First-principles data

monoclinic Zn5Ge3O8 (space group Cm) by rev-vdW-DF2 => mean electron mass 0.17 m_e
orthorhombic TaBiBa2O6 (space group Pmm2), cell parameters taken from Pb2BiTaO6 by GGA-PBEsol => mean electron mass 0.90 m_e